First-principles data

Pd1 Si1 Zr1 (space group F4̄3m) by PET-OMAD-S (machine-learned potential) (remark: without LO-TO splitting) → maximum zone-center phonon frequency (no LO-TO splitting) 272 cm^-1
Ag1 La1 Mg2 (space group F4̄3m) by optPBE-vdW (remark: without LO-TO splitting) → maximum zone-center phonon frequency (no LO-TO splitting) 209 cm^-1
Al1 In2 N1 Sb2 (space group P3m1) by PET-OMat-S (machine-learned potential) (remark: without LO-TO splitting) → maximum zone-center phonon frequency (no LO-TO splitting) 657 cm^-1
Mg1 S3 Zn2 (space group P3m1) by PET-OMAD-S (machine-learned potential) (remark: without LO-TO splitting) → maximum zone-center phonon frequency (no LO-TO splitting) 377 cm^-1
I6 Sn1 Sr2 (space group C2/m), (001) biaxial strain, ε = -1.5% by PET-OMat-S+D3(BJ) (machine-learned potential) (remark: without LO-TO splitting) → maximum zone-center phonon frequency (no LO-TO splitting) 147 cm^-1
Hf3 N3 Ta1 (space group R3m), in the Hf₃ZrN₃ lattice by SevenNet-0 (machine-learned potential) (remark: without LO-TO splitting) → maximum zone-center phonon frequency (no LO-TO splitting) 468 cm^-1
La1 Pt2 Sc1 Zn1 (space group I4̄m2) by SevenNet-0 (machine-learned potential) (remark: without LO-TO splitting) → maximum zone-center phonon frequency (no LO-TO splitting) 200 cm^-1
As1 Ba2 K1 O5 (space group Immm) by SevenNet-l3i5 (machine-learned potential) (remark: without LO-TO splitting) → maximum zone-center phonon frequency (no LO-TO splitting) 590 cm^-1
F6 Ni1 Rh1 (space group R3̄), under biaxial strain of +2.4% in the (0001) plane, other dimensions fixed by PET-OMat-S (machine-learned potential) (remark: without LO-TO splitting) → maximum zone-center phonon frequency (no LO-TO splitting) 585 cm^-1
Br1 Cl3 K1 Na2 Tl1 (space group Pm), (001) biaxial strain, ε = +3% by HSE (remark: without LO-TO splitting) → maximum zone-center phonon frequency (no LO-TO splitting) 155 cm^-1
Br1 Cs1 F2 (space group Pnnm), at 2 GPa by GGA-PBEsol (remark: without LO-TO splitting) → maximum zone-center phonon frequency (no LO-TO splitting) 453 cm^-1
Al1 Cr2 Mn3 (space group P4/mmm), at 20 GPa by GGA-PBEsol (remark: without LO-TO splitting) → maximum zone-center phonon frequency (no LO-TO splitting) 430 cm^-1